When the reaction Ru(Cp)* → Ru* + (Cp)* on Ru(0001) is calculated with r2SCAN+rVV10//rev-vdW-DF2 (remark: this method puts whole depositions too far uphill), the energy change of the surface reaction, each species adsorbed on its own is -0.04 eV.